Simulation summary

Q: What does DFT (r2SCAN) give for BaGa2TiO6 in R3m, No. 160?
A: The calculated density is 6.05 g/cm3, the E_compound − E_competing phases is 26 meV per atom and the atomization energy per atom is 5.67 eV/atom.

Task: estimate the DFT (r2SCAN) result for CsCl-type VRu.
Answer: net magnetization 0.40 μB/atom

Q: What does hybrid DFT (HSE06) give for Be4N2Se in Fd-3m, No. 227?
A: The calculated E_gap is 3.91 eV.

Q: What does r²SCAN+U give for K2Sr6CrTi4Os3O24 in R-3m, No. 166?
A: The calculated density is 6.24 g/cm3 and the E_compound − E_competing phases is 8 meV per atom.

Q: What does hybrid DFT (HSE06) give for Pb2CuSi2O7Cl in P4bm, No. 100?
A: The average volume per atom is 14.6 Å³ per atom.

Task: estimate the DFT (r2SCAN) result for Co2CuAl3 in P4/mmm, No. 123.
Answer: calculated density 6.10 g/cm3, E_compound − E_competing phases 7 meV per atom, atomization energy per atom 4.46 eV/atom and density of states at the Fermi level 0.24 per eV per atom

Task: estimate the DFT (r2SCAN) result for Sr4CuO5 in Pmmn.
Answer: net magnetization 0.00 μB/atom

Task: estimate the r²SCAN+U result for CoRuO2(BO3) in P21/c, No. 14.
Answer: maximum local magnetic moment 2.56 Bohr magnetons, saturation magnetisation μ_0M_s 0.00 T and energy change from FM to the most stable non-FM ordering -106 meV per magnetic atom

Q: What does DFT (r2SCAN) give for LuV2Zn4 in I4/mmm, No. 139?
A: The net magnetization is 0.00 μB/atom.

Task: estimate the r²SCAN+rVV10 result for Sc2Sn3N4 in P3m1, No. 156 (without spin polarization).
Answer: calculated density 5.42 g/cm3, atomization energy per atom 5.19 eV/atom and density of states at the Fermi level 0.16 per eV per atom

Q: What does DFT (r2SCAN) give for Nd3Mn3Fe8B4 in P6/mmm, No. 191 (remark: 4f moments left out)?
A: The ferromagnetic stabilization energy at fixed geometry is 26.6 meV per magnetic atom, the shift in FM stabilisation energy relative to antiparallel order for each 1% of volume expansion is -0.45 meV per magnetic atom, the excess volume ΔV/V of the FM configuration over the antiparallel configuration is -0.24 % and the local moment size ratio mFM/m_AFM is 1.00.

Task: estimate the DFT (r2SCAN) result for RbLiCoMnSe3 in C2/m, No. 12.
Answer: average volume per atom 26.7 Å³ per atom

Q: What does r²SCAN+rVV10 give for the (100) surface plane of LiGaI4 (lithium tetraiodogallate) in P21/c, No. 14?
A: The surface formation energy is 0.16 J/m².

Task: estimate the r²SCAN+U+rVV10 result for Mn2NF3 in F-43m, No. 216.
Answer: calculated E_gap 0.00 eV

Task: estimate the r²SCAN+rVV10 result for CuTiS2 in P-3, No. 147.
Answer: net magnetization 0.06 μB/atom

Q: What does DFT (r2SCAN) give for NiGa2ZrN4 in P-3m1, No. 164?
A: The net magnetization is 0.02 μB/atom.

Q: What does r²SCAN+rVV10 give for Cr2SnTe5 in P21/m, No. 11?
A: The average volume per atom is 27.1 Å³ per atom.

Q: What does r²SCAN+U give for SrCoO2F in P21/c, No. 14?
A: The calculated density is 5.15 g/cm3 and the E_compound − E_competing phases is 50 meV per atom.

Q: What does vdW-DF-cx give for ordered TlSbTe0.5Se0.5S in P-1, No. 2?
A: The formation energy is -0.27 eV/atom.

Task: estimate the r²SCAN+U result for MnFe6In3GaTiO18 in Pc, No. 7.
Answer: formation energy -1.94 eV/atom

Q: What does r²SCAN+rVV10 give for In12P10S3 in Cmc21, No. 36?
A: The calculated density is 4.57 g/cm3, the E_compound − E_competing phases is 23 meV per atom and the atomization energy per atom is 3.47 eV/atom.

Q: What does r²SCAN+rVV10 give for BiRuF7 in P-1, No. 2?
A: The average volume per atom is 14.1 Å³ per atom.

Q: What does r²SCAN+U give for MgNi2CoO6 in R3, No. 146?
A: The average volume per atom is 9.2 Å³ per atom.

Q: What does r²SCAN+rVV10 give for SiO2(NO2)(NO3) in R-3m, No. 166?
A: The net magnetization is 0.00 μB/atom.